DFT results

Task: estimate the PET-OMat-S (machine-learned potential) result for orthorhombic Ni$_{3}$Sb (100) (4.3 Å slab).
Answer: surface energy 1.16 J m-2

Task: estimate the PBEsol result for Ca2Br3Cl [Pm].
Answer: modulus of rigidity (Hill average) 10.75 GPa, Hill Young's modulus E$_{H}$ 27.67 GPa, maximum zone-centre vibrational frequency of the computational cell 223.1 cm⁻¹, mixing energy relative to CaBr$_{2}$ and CaCl$_{2}$ in the Pnnm structure 2.367 meV/atom, Voigt-Reuss-Hill Poisson ratio ν$_{VRH}$ 0.287 and polycrystalline longitudinal elastic wave velocity v$_{l}$ 3.358 km/s